Task: estimate the HSE06 on r²SCAN+rVV10 geometries result for ZB AlN containing 16.7% indium and 16.7% gadolinium (cation basis) (zero pressure, one Al$_{32}$In$_8$Gd$_8$N$_{48}$ SQS) (remark: not checked against measurements; 4f levels left out).
Answer: highest filled level relative to the wurtzite phase's (aligned at the anions) -0.11 eV and lowest empty level relative to the wurtzite phase's (aligned at the anions) -0.12 eV

Task: estimate the HSE06 on r²SCAN+rVV10 geometries result for sodium and indium co-doped ZnO, hexagonal BN-like polymorph with planarity enforced, 8.33% and 8.33% of cation sites respectively (zero pressure, one Zn$_{40}$Na$_4$In$_4$O$_{48}$ SQS) (remark: not checked against measurements).
Answer: highest filled level relative to the wurtzite phase's (aligned at the anions) -0.05 eV and lowest empty level relative to the wurtzite phase's (aligned at the anions) 0.12 eV

Task: estimate the HSE06 on r²SCAN+rVV10 geometries result for lithium and tantalum co-doped AlN, hexagonal BN-like polymorph with planarity enforced, 12.5% and 12.5% of cation sites respectively (zero pressure, one Al$_{36}$Li$_6$Ta$_6$N$_{48}$ SQS) (remark: not checked against measurements).
Answer: highest filled level relative to the wurtzite phase's (aligned at the anions) 0.33 eV and lowest empty level relative to the wurtzite phase's (aligned at the anions) 0.29 eV

Q: What does HSE06 on r²SCAN+rVV10 geometries give for ZB AlN containing 12.5% magnesium and 12.5% zirconium (cation basis) (zero pressure, one Al$_{36}$Mg$_6$Zr$_6$N$_{48}$ SQS) (remark: not checked against measurements)?
A: The highest filled level relative to the wurtzite phase's (aligned at the anions) is 0.37 eV and the lowest empty level relative to the wurtzite phase's (aligned at the anions) is -0.85 eV.

Task: estimate the HSE06 on r²SCAN+rVV10 geometries result for layered hexagonal (held flat) Al0.67Sc0.33N with Mg on 4.17% of the cation sites and Si on 4.17% of the cation sites (stress-free, one quasi-random Al28Sc16Si2Mg2N48 cell) (remark: not checked against measurements).
Answer: highest filled level relative to the wurtzite phase's (aligned at the anions) 1.13 eV and lowest empty level relative to the wurtzite phase's (aligned at the anions) -0.41 eV

Task: estimate the HSE06 on r²SCAN+rVV10 geometries result for magnesium and titanium co-doped Al$_{0.67}$Sc$_{0.33}$N, hexagonal BN-like polymorph with planarity enforced, 4.17% and 4.17% of cation sites respectively (zero pressure, one Al$_{28}$Sc$_{16}$Ti$_2$Mg$_2$N$_{48}$ SQS) (remark: not checked against measurements).
Answer: highest filled level relative to the wurtzite phase's (aligned at the anions) 1.16 eV and lowest empty level relative to the wurtzite phase's (aligned at the anions) -0.40 eV

Task: estimate the HSE06 on r²SCAN+rVV10 geometries result for rock salt AlN with B on 4.17% of the cation sites and Y on 4.17% of the cation sites (stress-free, one quasi-random Al44B2Y2N48 cell) (remark: not checked against measurements).
Answer: highest filled level relative to the wurtzite phase's (aligned at the anions) 0.89 eV and lowest empty level relative to the wurtzite phase's (aligned at the anions) 0.10 eV

Task: estimate the HSE06 on r²SCAN+rVV10 geometries result for zinc blende Al0.67Sc0.33N with C on 2.08% of the anion sites and O on 2.08% of the anion sites (zero pressure, one Al$_{32}$Sc$_{16}$CN$_{46}$O SQS) (remark: not checked against measurements).
Answer: highest filled level relative to the wurtzite phase's (aligned at the anions) -0.11 eV and lowest empty level relative to the wurtzite phase's (aligned at the anions) -0.63 eV

Q: What does HSE06 on r²SCAN+rVV10 geometries give for ZB AlN containing 8.33% zinc and 8.33% germanium (cation basis) (zero pressure, one Al$_{40}$Zn$_4$Ge$_4$N$_{48}$ SQS) (remark: not checked against measurements)?
A: The highest filled level relative to the wurtzite phase's (aligned at the anions) is 0.37 eV and the lowest empty level relative to the wurtzite phase's (aligned at the anions) is -0.39 eV.

Task: estimate the HSE06 on r²SCAN+rVV10 geometries result for layered hexagonal (held flat) GaN with Cr on 4.17% of the cation sites (stress-free, one quasi-random Ga46Cr2N48 cell) (remark: not checked against measurements).
Answer: highest filled level relative to the wurtzite phase's (aligned at the anions) -0.54 eV and lowest empty level relative to the wurtzite phase's (aligned at the anions) -0.02 eV